First-principles data

nitrogen interstitial in the subsurface region of ZrSi$_2$(021) (Si-terminated), axes c < a < b, the most weakly bound atom of an adsorbed layer of 4.9 N atoms/nm² (3 per cell), with the others left on the surface, most stable site up to 2.58 Å deep by rev-vdW-DF2 -> ν$_{min}$(N) (lowest of 3 modes, fixed host) 358 1/cm, N vibrational frequency (second highest of three modes, frozen lattice) 580 1/cm, N vibrational frequency (highest of three modes, frozen lattice) 629 1/cm